Calculated properties

We ran GGA-PBEsol on TiMnRu2 (P4/mmm) and found that its lowest optical-branch frequency at the BZ center (negative for an imaginary mode) is 143.4 cm^-1. When Nb2Ag (I4/mmm, no. 139) is calculated with BEEF-vdW, the lowest optical-branch frequency at the BZ center (negative for an imaginary mode) is 103.5 cm^-1. When MgAl2O4 (Cmcm) (+2.25% uniaxial strain along [100], other dimensions held) is calculated with r²SCAN, the lowest optical-branch frequency at the BZ center (negative for an imaginary mode) is 107.3 cm^-1, the average ε∞ is 3.112 and the static refractive index n(0) averaged over directions is 1.764. In experiments on unstrained MgAl2O4 (Fd-3m), the electronic permittivity is 2.96 (square of refractive index). In experiments on unstrained MgAl2O4 (spinel, Fd-3m), the refractive index is 1.718 (at 589 nm). We ran HSE on HfCrC (P3m1) and found that its lowest optical-branch frequency at the BZ center (negative for an imaginary mode) is 180.8 cm^-1. When 3R-TaSe2 (P = 4 GPa) is calculated with r2SCAN+D3(BJ), the lowest optical-branch frequency at the BZ center (negative for an imaginary mode) is 148.3 cm^-1. We ran vdW-DF3-opt2 on Y2SSeH2 (P-3m1, no. 164) and found that its lowest optical-branch frequency at the BZ center (negative for an imaginary mode) is 127.8 cm^-1. We ran GGA-PBEsol on BaCaCdSb2 (Cmc21) and found that its lowest optical-branch frequency at the BZ center (negative for an imaginary mode) is 50.17 cm^-1, its directionally averaged lattice thermal conductivity κL at 300 K is 1.473 W/(m K) and its orientation-averaged phonon thermal conductivity at 300 K for isotopically pure material is 1.484 W/(m K). When Rb5NaO2Te (P4/mmm) is calculated with HISS, the lowest optical-branch frequency at the BZ center (negative for an imaginary mode) is 46.17 cm^-1. When YScIn2N4 (I4/mmm, no. 139) (P = 8 GPa) is calculated with PET-OMAD-S (machine-learned potential), the lowest optical-branch frequency at the BZ center (negative for an imaginary mode) is 107.1 cm^-1. We ran MACE-MPA-0 (machine-learned potential) on Sc2HfN2 (Immm) and found that its lowest optical-branch frequency at the BZ center (negative for an imaginary mode) is 138.9 cm^-1. When TiNi5Al4 (P4/mmm, no. 123) is calculated with MACE-MPA-0 (machine-learned potential), the lowest optical-branch frequency at the BZ center (negative for an imaginary mode) is 81.18 cm^-1. We ran r²SCAN on Ag3H2F (I4/mmm, no. 139) and found that its lowest optical-branch frequency at the BZ center (negative for an imaginary mode) is -279.3 cm^-1. When rhombohedral Sb (R-3m, no. 166) is calculated with r²SCAN, the lowest optical-branch frequency at the BZ center (negative for an imaginary mode) is 115.0 cm^-1. We ran r²SCAN on pyrochlore Lu2Ge2O7 (Fd-3m) and found that its lowest optical-branch frequency at the BZ center (negative for an imaginary mode) is 52.00 cm^-1, its average ε∞ is 4.098, its static refractive index n(0) averaged over directions is 2.024 and its Δn (ne − no) is 0.000. When CaTa2O6 (P4/mmm, no. 123) is calculated with PET-OMat-S (machine-learned potential), the lowest optical-branch frequency at the BZ center (negative for an imaginary mode) is -35.57 cm^-1. When VS2 (P42/mnm) is calculated with r²SCAN, the lowest optical-branch frequency at the BZ center (negative for an imaginary mode) is 52.06 cm^-1.